Simulation summary

In2AlN3 (Cmc21) | HSEsol | calculated energy gap 2.14 eV
Ba3ZnO4 (R-3c) | Boltzmann equation in r2SCAN | wave-like tunneling fraction of the lattice thermal conductivity at 300 K from the Boltzmann transport equation with r2SCAN 22.30 % | κL,max/κL,min (r2SCAN, 300 K) 1.01 | r2SCAN phonon thermal conductivity κph in the direction of poorest heat conduction at 300 K 1.89 W/m-K | mean phonon Γ/ω (r2SCAN, 300 K) 4.8 % | average lattice thermal conductivity at 300 K from the Boltzmann transport equation with r2SCAN 1.90 W/m-K
olivine-type NaGdGeO₄ | r²SCAN | phonon mean free path at 50% cumulative lattice thermal conductivity at 300 K (BTE, r2SCAN) 31.1 nm | 4ph scattering rate Γ_4ph normalised by the total rate for heat-carrying modes at 300 K (BTE with r2SCAN force constants) 5.1 %
titanium silicide Ti₂Si₃ (Fmmm) | r²SCAN | shear modulus 103 GPa | Young's modulus E 247 GPa
Ti₆O₂N (P3̄1m) | r²SCAN | superconducting gap variation across the Fermi surface (r2SCAN, SOC-corrected where applicable) 32 % | clean-limit λL (r2SCAN, SOC-corrected where applicable) 92 nm | clean-limit coherence length (r2SCAN, with any SOC correction) 29 nm | λep⟨(ħω)²⟩ in r²SCAN, including any correction for spin–orbit coupling 729 meV² | ω_log 27.9 meV
lithium lead magnesium oxide Li₂PbMgO₄ (Pmn2₁) | at 0 K, r2SCAN | largest linear electro-optic coefficient at constant strain 3.55 pm/V | maximum clamped n³r/ε (ε along the applied field) 3.14 pm/V | clamped n³r along the optimal direction 27.1 pm/V
Pd-Cu-Ga compound PdCu₅Ga₂ (Pbam), (201) surface | r²SCAN | workfunction 4.80 eV
silver chromium oxide AgCrO₄ (P1̄) | r2SCAN+U | maximum local magnetic moment 0.37 Bohr magnetons | saturation magnetisation μ_0M_s 0.00 T | energy gain of the FM state over the most stable alternative spin configuration -31 meV per magnetic atom
hafnium nitride Hf₄N₃ (I4/mmm) | r2SCAN with the coupling to phonons | γ (r2SCAN) 12.11 mJ/(mol K²)
Hf-Mo-Re compound HfMoRe₂ (Fm3̄m) | r²SCAN | spin polarization of the current (negative for minority spin) 0.00 % | smallest principal plasma frequency 3.56 eV | max. eigenvalue of the ωp tensor 3.56 eV | ρ0λ 23.3 10⁻¹⁶ Ω m² | product of bulk resistivity and mean free path along the most favourable axis 23.3 10⁻¹⁶ Ω m² | ρ × λ (worst-case axis) 23.3 10⁻¹⁶ Ω m²
Sc₆SbSe₃ (P2₁/m) | Meep, on r2SCAN | extinction ratio of the wire grid at 365 nm 17.3 dB | transmittance of the wire-grid polariser at a wavelength of 365 nm 65 %
holmium gallium silicide Ho₂Ga₃Si (P6/mmm) | r²SCAN | density ρ 7.95 g/cm^3 | energy above the convex hull of competing phases -10 meV/atom | DOS at EF 0.26 per eV per atom
CsHgBi3 (Cmcm) | r2SCAN+rVV10 | ΔEf -0.20 eV per atom
Ag₂HgSiTe₄ (I4̄2m) | r2SCAN+rVV10 | r2SCAN-BTE κl ∥ a at 300 K 0.48 W/m-K | lattice contribution to the thermal conductivity along b at 300 K (Boltzmann transport, r2SCAN meta-GGA) 0.48 W/m-K | phonon thermal conductivity along the c axis at 300 K from r2SCAN Boltzmann transport calculations 0.40 W/m-K | phonon mean free path at 50% cumulative lattice thermal conductivity at 300 K (BTE, r2SCAN) 12.9 nm | isotropic average of the lattice thermal conductivity tensor at 300 K without isotopic disorder (phonon Boltzmann equation, r2SCAN meta-GGA) 0.45 W/m-K | 4ph scattering rate Γ_4ph normalised by the total rate for heat-carrying modes at 300 K (BTE with r2SCAN force constants) 38.0 %
CuGa3P2Se2 (Fmm2) | HSE | calculated energy gap 1.27 eV
magnesium cadmium zinc selenide Mg₂CdZnSe₄ (I4̄2m), temperature: 300, mass of: Mg, mass: 89.0 | Boltzmann equation in r2SCAN+rVV10, with Mg's mass set to 89 | share of κ_lat due to interband phonon tunnelling at 300 K (r2SCAN, Boltzmann equation, mass substitution on one element) 1.89 % | r2SCAN BTE 4ph share of heat-carrying phonon scattering at T = 300 K with mass substitution on one element 15.6 % | phonon mean free path at 50% cumulative lattice thermal conductivity at 300 K (BTE, r2SCAN, one element's mass changed) 123.2 nm | κL along a at 300 K (BTE, r2SCAN, one element's mass modified) 7.58 W/m-K | κL along b at 300 K (r2SCAN, phonon BTE, modified mass for one element) 7.58 W/m-K | phonon thermal conductivity in the c direction at 300 K from the BTE with r2SCAN force constants and one element assigned a different mass 7.21 W/m-K
CrAsO₄ (chromium arsenate) (Pnma) | r²SCAN | atomic volume 11.2 Å^3/atom
SnB₂O₃F₂ (P31m), (101̄3) surface | r2SCAN+rVV10 | surface energy γ 0.75 J/m2
Mg₄TeSe₃ (R3m), (112̄0) surface | r2SCAN+rVV10 | surface energy γ 0.55 J/m2
InAlSb2 (P-4m2) | G0W0@r2SCAN (with r2SCAN's spin-orbit coupling added) | calculated minimum direct band gap (G0W0+SOC) 1.17 eV | calculated direct QP gap minus fundamental QP gap (G_0W_0, SOC included) 0.00 eV
Mn-Fe-Ga compound MnFe₄Ga (P1̄), (103̄) surface | r²SCAN | workfunction 4.61 eV
copper zinc gallium telluride CuZn₂GaTe₄ (I4̄2m) | an independent-particle absorption spectrum (r2SCAN, shifted to HSE06's gap) | calculated blueshift of the optical absorption onset from the electronic band gap 0.12 eV | 589 nm birefringence 0.072 | refractive index at a wavelength of 589 nm 3.37
Ca4BiI5 (C2/m) | HSE | calculated energy gap 2.10 eV
MnP-type IrSi (Pnma), (111) surface | r²SCAN | surface energy γ 2.06 J/m2